tetragonal (P42/nmc) ZrO2 with Si on 3.12% of the cation sites and Ce on 3.12% of the cation sites, stress-free, one quasi-random Zr30SiCeO64 cell
functional: r2SCAN+rVV10
remark: not checked against measurements
Hill-averaged bulk modulus: 189 GPa
Hill shear modulus, G_H: 65 GPa

Ca/W co-doped tetragonal Hf0.5Zr0.5O2 (P42/nmc) with 3.12% Ca and 3.12% W on the cation sites, σ = 0, single SQS configuration, Hf15Zr15CaWO64
functional: r2SCAN+rVV10
remark: not checked against measurements
Hill-averaged bulk modulus: 193 GPa
Hill shear modulus, G_H: 55 GPa

polar orthorhombic (Pca2_1) Hf0.5Zr0.5O2, Sr on 3.12% of cation sites, compensating O vacancies on 1.56% of O sites, uncompensated O vacancies on 3.12% of O sites, σ = 0, single SQS configuration, Zr16Hf15SrO61
functional: r2SCAN+rVV10
remark: not checked against measurements
Hill-averaged bulk modulus: 208 GPa
Hill shear modulus, G_H: 103 GPa

polar orthorhombic (Pca21) Hf0.25Zr0.75O2 with Ba on 3.12% of the cation sites and compensating vacancies on 1.56% of the O sites, stress-free, one quasi-random Zr24Hf7BaO63 cell
functional: r2SCAN+rVV10
remark: not checked against measurements
Hill-averaged bulk modulus: 199 GPa
Hill shear modulus, G_H: 104 GPa

Hf0.5Zr0.5O2 (polar orthorhombic, Pca2_1) co-doped with Al on 6.25% and Ti on 3.12% of cation sites, with charge-compensating vacancies on 1.56% of the O sublattice, σ = 0, single SQS configuration, Zr15Hf14Al2TiO63
functional: HSE06
remark: not checked against measurements; uncertain, as one strain is very soft
Hill-averaged bulk modulus: 184 GPa
Hill shear modulus, G_H: 83 GPa

polar Pca2₁ Hf0.5Zr0.5O2 containing Pr on 6.25% of cation sites together with compensating O-site vacancies on 1.56% of O sites, σ = 0, single SQS configuration, Hf15Zr15Pr2O63
functional: PBEsol
remark: not checked against measurements
Hill-averaged bulk modulus: 200 GPa
Hill shear modulus, G_H: 97 GPa

polar Pca2₁ phase of HfO2 with 3.12 cat.% Al and 3.12 cat.% P, σ = 0, single SQS configuration, Hf30AlPO64
functional: LDA
remark: not checked against measurements; a more distorted form of the stress-free polar phase is lower
Hill-averaged bulk modulus: 213 GPa
Hill shear modulus, G_H: 104 GPa

polar Pca2₁ phase of ZrO2 with 3.12 cat.% Ge and 3.12 cat.% Sn, σ = 0, single SQS configuration, Zr30GeSnO64
functional: r2SCAN+rVV10
remark: not checked against measurements
Hill-averaged bulk modulus: 189 GPa
Hill shear modulus, G_H: 100 GPa

vacancy-compensated Pr-doped Hf0.5Zr0.5O2 (monoclinic, P21/c) with 18.8% Pr on cation sites and 4.69% vacancies on O sites, σ = 0, single SQS configuration, Hf13Zr13Pr6O61
functional: r2SCAN+rVV10
remark: not checked against measurements
Hill-averaged bulk modulus: 153 GPa
Hill shear modulus, G_H: 75 GPa

FE-phase ZrO2 (Pca21) with [Al] = 6.25% of cation sites, compensating [V_O] = 1.56% of O sites and the dopants filling consecutive cation c-planes one by one, Zr30Al2O63 supercell, cell shape and volume relaxed to zero stress
functional: HSE06
remark: not checked against measurements
Hill-averaged bulk modulus: 185 GPa
Hill shear modulus, G_H: 92 GPa